Calculations on PtCs2P2 [Cmcm, No. 63] with r2SCAN+rVV10 yield a lowest optical phonon frequency at Γ of 42 cm^-1 and a highest Γ-point phonon frequency including LO–TO splitting of 507 cm^-1.
With r2SCAN+rVV10, we obtain for Hg2CsCl5 [P31m, No. 157] a lowest optical phonon frequency at Γ of -3 cm^-1 and a highest Γ-point phonon frequency including LO–TO splitting of 303 cm^-1.
Calculations on Al2TlLiTe4 [I422, No. 97] with r2SCAN+rVV10 yield a lowest optical phonon frequency at Γ of -134 cm^-1 and a highest Γ-point phonon frequency including LO–TO splitting of 343 cm^-1.
Calculations on Tl6TeS2 [P31m, No. 157] with r2SCAN+rVV10 yield a lowest optical phonon frequency at Γ of 24 cm^-1 and a highest Γ-point phonon frequency including LO–TO splitting of 211 cm^-1.